{"compound": "NbMo11Al4", "space_group": "I-42m", "system": "neutral Nb antisite on the Mo site (Nb(Mo)) (site 3 of 3), 32-atom cell, chemical potentials of the pure elements", "method": "vdW-DF3-opt1", "remark": "doubtful: it includes the strain energy of another functional's geometry", "formation energy E_f [eV]": -0.11}
{"compound": "Mg10Zn3Ga3", "space_group": "P-62m", "system": "neutral Zn antisite on the Ga site (Zn(Ga)), 32-atom cell, chemical potentials of the pure elements", "method": "PBEsol", "formation energy E_f [eV]": 0.31}
{"compound": "K2AuBr4", "space_group": "P4/mmm", "system": "neutral Br vacancy, 28-atom cell, from the pure elements", "method": "PET-OMat-S (machine-learned potential)", "formation energy E_f [eV]": 0.94}
{"compound": "Sr2Mg2Sb3", "space_group": "P-1", "system": "neutral Mg-site vacancy (V(Mg)) (site 2 of 2), 28-atom cell, chemical potentials of the pure elements", "method": "MS0", "remark": "doubtful: it includes the strain energy of another functional's geometry", "formation energy E_f [eV]": 2.41}
{"compound": "Ge7S3Se4", "space_group": "Cm", "system": "neutral S vacancy (site 1 of 3), 42-atom cell, from the pure elements", "method": "BEEF-vdW", "remark": "doubtful: it includes the strain energy of another functional's geometry", "formation energy E_f [eV]": 1.93}
{"compound": "Pd7InBi2Te2", "space_group": "I4/mmm", "system": "neutral In antisite on the Te site (In(Te)), 24-atom cell, chemical potentials of the pure elements", "method": "AM05", "remark": "doubtful: it includes the strain energy of another functional's geometry", "formation energy E_f [eV]": 0.10}
{"compound": "Ir2AuZn3", "space_group": "Cmmm", "system": "neutral Au antisite on the Ir site (Au(Ir)), 24-atom cell, chemical potentials of the pure elements", "method": "PET-MAD-S 1.6 (machine-learned potential)", "formation energy E_f [eV]": 0.07}
{"compound": "Y8As4PSe3", "space_group": "R-3m", "system": "neutral O interstitial, 32-atom cell, from the pure elements", "method": "r2SCAN", "formation energy E_f [eV]": -3.23}